Simulation summary

Ni₂ZrAl (Fm3̄m)
functional: phonons alone in r2SCAN, at 300 K
electron MFP at 300 K from r²SCAN: 2.0 nm

Zr2PdH2 (I4/mmm)
functional: phonons alone in r2SCAN, at 300 K
electron MFP at 300 K from r²SCAN: 2.0 nm

ScNbB₄ (Immm)
functional: phonons alone in r2SCAN, at 300 K
electron MFP at 300 K from r²SCAN: 28.0 nm

Sr₂Pd₂Zn (Immm)
functional: phonons alone in r2SCAN, at 300 K
electron MFP at 300 K from r²SCAN: 12.3 nm

SrPdGa3 (Cmcm)
functional: phonons alone in r2SCAN, at 300 K
electron MFP at 300 K from r²SCAN: 11.3 nm

ordered YIn₀.₅Al₀.₅ (Fm3̄m)
functional: phonons alone in r2SCAN, at 300 K
electron MFP at 300 K from r²SCAN: 8.9 nm

ZrCuSi (P4/nmm)
functional: phonons alone in r2SCAN, at 300 K
electron MFP at 300 K from r²SCAN: 12.2 nm

ZrNiZn2 (F-43m)
functional: phonons alone in r2SCAN, at 300 K
electron MFP at 300 K from r²SCAN: 5.1 nm

AuIn (P6₃/mmc)
functional: phonons alone in r2SCAN, at 300 K
electron MFP at 300 K from r²SCAN: 9.2 nm

Sc3B4S (P-6m2)
functional: phonons alone in r2SCAN, at 300 K
electron MFP at 300 K from r²SCAN: 9.8 nm

Zr3TiSb2 (P-4m2)
functional: phonons alone in r2SCAN, at 300 K
electron MFP at 300 K from r²SCAN: 6.9 nm

LiCa₂Ga (Fm3̄m)
functional: phonons alone in r2SCAN, at 300 K
electron MFP at 300 K from r²SCAN: 7.0 nm

Sr₃Ge₂C₆H₃ (R3m)
functional: phonons alone in r2SCAN, at 300 K
electron MFP at 300 K from r²SCAN: 24.0 nm

Heusler Cu₂TiAl
functional: phonons alone in r2SCAN, at 300 K
electron MFP at 300 K from r²SCAN: 7.6 nm

LiPtH3 (Pm-3m)
functional: phonons alone in r2SCAN, at 300 K
electron MFP at 300 K from r²SCAN: 33.4 nm

RbAlSi (P4/nmm)
functional: phonons alone in r2SCAN, at 300 K
electron MFP at 300 K from r²SCAN: 8.2 nm

Li₄RuH₅ (I4/m)
functional: phonons alone in r2SCAN, at 300 K
electron MFP at 300 K from r²SCAN: 15.4 nm

Sr₄InGe₃ (Imm2)
functional: phonons alone in r2SCAN, at 300 K
electron MFP at 300 K from r²SCAN: 10.0 nm

Zr₂CN (P4/mmm)
functional: phonons alone in r2SCAN, at 300 K
electron MFP at 300 K from r²SCAN: 8.6 nm

Li2PdP (R3m)
functional: phonons alone in r2SCAN, at 300 K
electron MFP at 300 K from r²SCAN: 5.9 nm

CaYCdTl (F4̄3m)
functional: phonons alone in r2SCAN, at 300 K
electron MFP at 300 K from r²SCAN: 13.1 nm

Li₂ZnGe (P6₃/mmc)
functional: phonons alone in r2SCAN, at 300 K
electron MFP at 300 K from r²SCAN: 19.0 nm

ScMgRhPt (P4₂/mmc)
functional: phonons alone in r2SCAN, at 300 K
electron MFP at 300 K from r²SCAN: 24.7 nm

Li₂PdPtH₂ (P4/mmm)
functional: phonons alone in r2SCAN, at 300 K
electron MFP at 300 K from r²SCAN: 31.1 nm